Calculated properties

1. Pb2YSbO6 (No. 15): DFT-r2SCAN mean phonon frequency (Pb) 74 cm-1, mean phonon frequency (Y) 194 cm-1, mean phonon frequency (Sb) 238 cm-1, mean phonon frequency (O) 380 cm-1
2. MnFeF5 (No. 15): r2SCAN+U rms displacement at 298 K (Mn, a) 0.093 Å, rms displacement at 298 K (Mn, b) 0.096 Å, rms displacement at 298 K (Mn, c) 0.135 Å, rms displacement at 298 K (Fe, a) 0.080 Å, rms displacement at 298 K (Fe, b) 0.090 Å, rms displacement at 298 K (Fe, c) 0.091 Å